Computed values

Formula	Space group	System	Functional	Result
Ce2CrMoO6	P21/c, no. 14	-	r2SCAN meta-GGA	formation energy -2.95 eV/atom
RbF·2H2O	Ama2, no. 40	-	r2SCAN+rVV10	mean atomic volume 10.9 Å³ per atom
LaAsTe	Pnma, no. 62	start: r²SCAN	GW (G0W0 from r2SCAN)	calculated Eg 0.44 eV
K2TeI6	I4/m, no. 87	-	r2SCAN meta-GGA	net magnetization 0.00 μB per atom
Y6Fe14Co8Al	Fm-3m, no. 225	-	r2SCAN meta-GGA	crystal density 6.83 g/cm³; formation energy with respect to competing phases 75 meV/atom; cohesive energy 4.63 eV/atom; Fermi-level density of states 0.54 per eV per atom
YHfN2	Fd-3m, no. 227	-	r2SCAN meta-GGA	net magnetization 0.00 μB per atom
BaCuVS4	P4/nbm, no. 125	-	DFT (PBE)	formation energy -1.16 eV/atom
Ba2(SeO3)(SeO4)	P21/c, no. 14	-	r2SCANh	mean atomic volume 16.9 Å³ per atom
Mn3RhIr4	Cmmm	-	r2SCAN meta-GGA	net magnetization 0.32 μB per atom
Mn2NiP6	Pnnm, no. 58	-	DFT (PBE)	mean atomic volume 13.2 Å³ per atom
CuCrS2	R3m, no. 160	-	r2SCAN+rVV10	net magnetization 0.00 μB per atom
Cs2SnBiAs	C2/m, no. 12	-	r2SCAN meta-GGA	crystal density 4.90 g/cm³; formation energy with respect to competing phases 4 meV/atom; cohesive energy 2.47 eV/atom
MnRh3Si2	P21/m, no. 11	-	r2SCAN meta-GGA	bulk modulus B0 190 GPa
Li4MoAs3	C2/m, no. 12	-	r2SCAN meta-GGA	mean atomic volume 20.8 Å³ per atom
Cl2O4	P21/m, no. 11	-	r2SCAN+D4	crystal density 2.12 g/cm³; formation energy with respect to competing phases 246 meV/atom
WBeB	P63/mmc	-	DFT (PBE)	formation energy -0.28 eV/atom